Computed values

At the DFT-r2SCAN level, the (0001) surface of Ti3Al (P63/mmc) (remark: on (0001), next to Al and Ti) shows a r2SCAN energy of H₂ fragments coadsorbed on neighboring sites of -2.03 eV.

According to DFT-r2SCAN, the (111) face of Gd₂BeSi₃ (Fmmm, #69) (remark: on (111), next to Be, Gd and Si) has a r2SCAN energy of H₂ fragments coadsorbed on neighboring sites of -0.75 eV.

According to DFT-r2SCAN, the (111) surface of Nb3Zn3N (Fd-3m) (remark: on the Zn side of (111), next to Nb and Zn) has a r2SCAN energy of H₂ fragments coadsorbed on neighboring sites of -2.03 eV.

According to DFT-r2SCAN, the (100) face of zinc-blende SnGe (remark: on the Ge side of (100), next to Ge) has a r2SCAN energy of H₂ fragments coadsorbed on neighboring sites of -0.92 eV.

At the DFT-r2SCAN level, the (110) surface of La3Ir3O11 (Pn-3) (remark: on the O side of (110), next to Ir and O) shows a r2SCAN energy of H₂ fragments coadsorbed on neighboring sites of -2.20 eV.

At the DFT-r2SCAN level, the (010) surface of Ti5TaC3 (C2/m) (remark: on (010), next to Ti) shows a r2SCAN energy of H₂ fragments coadsorbed on neighboring sites of -2.26 eV.

At the DFT-r2SCAN level, the (100) surface of PtGeTe (P213) (remark: on (100), next to Ge and Pt) shows a r2SCAN energy of H₂ fragments coadsorbed on neighboring sites of 0.13 eV.

According to DFT-r2SCAN, the (010) face of HfGaGe (Cmcm, #63) (remark: on (010), next to Ge and Hf) has a r2SCAN energy of H₂ fragments coadsorbed on neighboring sites of 0.60 eV.

At the DFT-r2SCAN level, the (10-17) face of Y₄TeS₂ (R-3m, #166) (remark: on (10−17), next to Y) shows a r2SCAN energy of H₂ fragments coadsorbed on neighboring sites of -2.09 eV.

According to DFT-r2SCAN, the (11-20) face of Bi₃InTe₆ (R3m, #160) (remark: on (11−20), nearest to Bi and Te) has a r2SCAN energy of H₂ fragments coadsorbed on neighboring sites of 0.61 eV.

At the DFT-r2SCAN level, the (111) face of GdNiC₂ (Amm2, #38) (remark: on the GdNi side of (111), next to Gd and Ni) shows a r2SCAN energy of H₂ fragments coadsorbed on neighboring sites of -0.87 eV.

According to DFT-r2SCAN, the (10-1) face of PdIrO₄ (P2/m, #10) (remark: on (10−1), next to O and Pd) has a r2SCAN energy of H₂ fragments coadsorbed on neighboring sites of -1.84 eV.

At the DFT-r2SCAN level, the (10-11) face of Ni₄Ga₃Si (R3, #146) (remark: on the second side of (10−11), next to Ga and Ni) shows a r2SCAN energy of H₂ fragments coadsorbed on neighboring sites of -0.16 eV.

At the DFT-r2SCAN level, the (041) face of SrCd₄Ge₂ (Cmmm, #65) (remark: on (041), next to Ge) shows a r2SCAN energy of H₂ fragments coadsorbed on neighboring sites of 0.44 eV.

According to DFT-r2SCAN, the (10-11) face of 6H-BaTcO₃ (P6₃/mmc, #194) (remark: on (10−11), next to Tc) has a r2SCAN energy of H₂ fragments coadsorbed on neighboring sites of -0.44 eV.

According to DFT-r2SCAN, the (10-10) face of Au₂ZnGa₂ (P6₃/mmc, #194) (remark: on (10−10), next to Au, Ga and Zn) has a r2SCAN energy of H₂ fragments coadsorbed on neighboring sites of 0.44 eV.

According to DFT-r2SCAN, the (10-12) face of Laves phase Mg₂Cu₃Si (remark: on (10−12), next to Cu, Mg and Si) has a r2SCAN energy of H₂ fragments coadsorbed on neighboring sites of -0.15 eV.

According to DFT-r2SCAN, the (100) surface of Cu2HgSnTe2S2 (C2) (remark: on (100), next to S and Te) has a r2SCAN energy of H₂ fragments coadsorbed on neighboring sites of 0.74 eV.

At the DFT-r2SCAN level, the (101) surface of La3ZnO (Imma) (remark: on the La side of (101), next to La) shows a r2SCAN energy of H₂ fragments coadsorbed on neighboring sites of -1.94 eV.

At the DFT-r2SCAN level, the (0001) face of zirconium thallium carbide (Zr₂TlC) (P6₃/mmc, #194) (remark: on the Zr side of (0001), next to Zr) shows a r2SCAN energy of H₂ fragments coadsorbed on neighboring sites of -2.59 eV.

At the DFT-r2SCAN level, the (01-12) surface of LaYO2 (R-3m) (remark: on (01−12), next to Y) shows a r2SCAN energy of H₂ fragments coadsorbed on neighboring sites of -1.91 eV.

At the DFT-r2SCAN level, the (010) face of Nb₅B₆ (Cmmm, #65) (remark: on the first side of (010), next to Nb) shows a r2SCAN energy of H₂ fragments coadsorbed on neighboring sites of -2.13 eV.

At the DFT-r2SCAN level, the (010) face of Zr₅Al (Cmmm, #65) (remark: on (010), next to Zr) shows a r2SCAN energy of H₂ fragments coadsorbed on neighboring sites of -1.52 eV.

According to DFT-r2SCAN, the (11-1) face of Ca₂Ir₂Si (C2/c, #15) (remark: on (11−1), next to Ca and Ir) has a r2SCAN energy of H₂ fragments coadsorbed on neighboring sites of -0.79 eV.

At the DFT-r2SCAN level, the (001) face of Ba₂CuO₃ (Immm, #71) (remark: on (001), next to Ba and O) shows a r2SCAN energy of H₂ fragments coadsorbed on neighboring sites of 0.02 eV.

According to DFT-r2SCAN, the (001) face of La₄Sb₂Te (I-42d, #122) (remark: on the second side of (001), next to La) has a r2SCAN energy of H₂ fragments coadsorbed on neighboring sites of -1.25 eV.

According to DFT-r2SCAN, the (001) face of La₃O₃Se (C2/m, #12) (remark: on (001), next to La) has a r2SCAN energy of H₂ fragments coadsorbed on neighboring sites of -1.99 eV.

At the DFT-r2SCAN level, the (001) face of Ca₈In₃ (P-1, #2) (remark: on the first side of (001), next to Ca and In) shows a r2SCAN energy of H₂ fragments coadsorbed on neighboring sites of -0.62 eV.

According to DFT-r2SCAN, the (100) face of Co₃Sn₇ (Im-3m, #229) (remark: on (100), nearest to Co and Sn) has a r2SCAN energy of H₂ fragments coadsorbed on neighboring sites of 0.10 eV.

At the DFT-r2SCAN level, the (100) face of Zr₃Al (Pm-3m, #221) (remark: on the Zr side of (100), next to Zr) shows a r2SCAN energy of H₂ fragments coadsorbed on neighboring sites of -2.04 eV.

At the DFT-r2SCAN level, the (011) face of lithium cuprate (Li₂CuO₂) (Immm, #71) (remark: on (011), next to Cu and O) shows a r2SCAN energy of H₂ fragments coadsorbed on neighboring sites of 0.61 eV.

At the DFT-r2SCAN level, the (111) face of CeNiC₂ (Amm2, #38) (remark: on the CeNi side of (111), next to Ce and Ni) shows a r2SCAN energy of H₂ fragments coadsorbed on neighboring sites of -1.12 eV.